GGA-PBEsol gives pyrite-type PtN₂ a volume of 9.2 Å^3/atom. LDA gives RbAgC₂ [P4/mmm, No. 123] a volume of 24.5 Å^3/atom.